Computed values

We ran r2SCAN meta-GGA on one additional Ge atom in an amorphous SiO2 network carrying one OH group per six Si atoms (charge 0, mean over cells' lowest sites) (remark: this method missed its lab check; the glass is a bond-switching model) and found that its distance from Ge to its nearest neighbor is 1.74 Å.
We ran r2SCAN meta-GGA on an extra Ge atom in organosilicate glass (SiCOH) with one methyl group to each Si (charge +1, mean over cells' lowest sites) (remark: this method missed its lab check; the glass is a bond-switching model) and found that its distance from Ge to its nearest neighbor is 2.09 Å.